Calculated properties

formula & symmetry & system & functional & lattice parameter a [Å] & c [Å] & mass per unit volume [g/cm^3] & average nearest-neighbour interatomic distance [Å] & d$_{min}$(In–first shell) [Å] & longest In bond length in the first coordination shell [Å] \\
\hline
In5GaN6 & P31m & +2% uniaxial strain along [1-100] & LDA & 6.050 & 5.551 & 6.967 & 2.054 & 2.123 & 2.176 \\